vdW-DF2 predicts that Rb3AsSe4 (I-43m, No. 217) has a calculated band gap of 0.68 eV.

PET-OMat-S (machine-learned potential) gives AlInPSb (P2_1/m, No. 11) (remark: without LO-TO splitting) a highest zone-center phonon of 368 cm⁻¹.

LDA gives Ga3InP2Sb2 (R3m, No. 160) a volume of 25.0 Å³ per atom.

PET-MAD-S 1.6 (machine-learned potential) gives GaCu2Ti (P4/mmm, No. 123) a volume of 13.6 Å³ per atom.

PET-OMat-S (machine-learned potential) gives Ni2PdCo (R3m, No. 160) ((0001) plane strained biaxially by +2.4%, remaining dimensions unchanged) a lowest optical phonon at the zone centre (negative if imaginary) of 73.18 cm⁻¹.

GGA-PBEsol gives K2Ca2SbAs (P4mm) (remark: without LO-TO splitting) a highest zone-center phonon of 214 cm⁻¹.

rVV10 predicts that As2OSe2 (C2/m, No. 12) has an electron effective mass of 0.34 electron masses.

GGA-PBEsol predicts that B19 RhMo (Pmma, No. 51) (uniaxial strain ∥ [010]: +2.4%) has a lowest optical phonon at the zone centre (negative if imaginary) of 77.15 cm⁻¹.

HSEsol predicts that FeYSr2O6 (Fm-3m, No. 225) (remark: not the ground state) has a magnetic moment of 0.30 μB per atom.

GGA-PBEsol gives Ni4Ag (Immm) (remark: doubtful: it relaxed to a cell whose proportions differ from the given one's by over 8%) a density of states within about 0.4 eV of the Fermi level of 1.447 states/eV per atom, a spin polarisation near the Fermi level of -60.59 %, a highest zone-centre vibration of the computed cell of 292.6 cm⁻¹ and a largest spin moment on one atom of 0.643 μB.

PET-OMAD-S (machine-learned potential) gives MoNb (Cmmm, No. 65) a bulk modulus of 202 GPa.

HSE predicts that Zn2AgTi (Fm-3m, No. 225) (fixed ZrAgZn2 cell) has a density of states within about 0.2 eV of the Fermi level of 0.502 states/eV per atom and a mean Fermi velocity of 4.584 10⁵ m/s.

GGA-PBEsol gives Ga2PSb (P3m1, No. 156) (uniaxial strain ∥ [1-100]: +1%) a volume of 24.3 Å³ per atom.

GGA-PBEsol predicts that Ag2Sr2AsPO8 (Amm2, No. 38) has a lowest optical phonon at the zone centre (negative if imaginary) of 35.94 cm⁻¹, a mean electronic relative permittivity of 3.671 and a long-wavelength refractive index (mean over directions) of 1.916.

r²SCAN gives CuIr2Nb (I4/mmm, No. 139) a phonon-limited resistivity at 300 K of 12.6 μΩ cm.

r²SCANh gives AlLuO3 (R-3c, No. 167) (fixed LaAlO3 cell) a calculated band gap of 6.10 eV.